| Compound | System | Functional | Remark | Free-surface segregation energy from its most stable form, which pushes one Co off its site into an interstice, in bulk CoSi2 (negative if bound) (solute on the graphene fracture surface) [eV] |
|---|---|---|---|---|
| interstitial N at the coincidence interface of Si-terminated CoSi2(111) with two sheets of graphene | one solute atom in 1.10 nm², cells matched 3:7 at the surfaces, in-plane twist 10.9°, graphene strains 0.1% and 0.1% | r²SCAN+rVV10 | not checked against measurements; an idealized interface, with no sites tried inside the graphene | 3.23 |